rev-vdW-DF2//r2SCAN+rVV10 run on a-SiO₂, surface OH number density = 4.1 per nm², etch step (*O)2SiF(OH) + H2O(g) → (*O)SiF(OH)2 + *OH (H2O breaking the Si-O back bond), at a site where one Si atom starts bonded to F at 1.59, O at 1.59, O at 1.61, O at 1.63 Å, 1.45 nm² cell (remark: r2SCAN+rVV10 missed its lab check on barriers; one patch of a glass that a learned potential made; one site of one small amorphous model; the reference surface relaxed to a lower form; the surface is metastable, as it has a lower form) finished: activation barrier (from the adsorbed state) = 1.41 eV, transition-state energy (relative to the separated reactants) = 0.69 eV, reverse barrier = 0.75 eV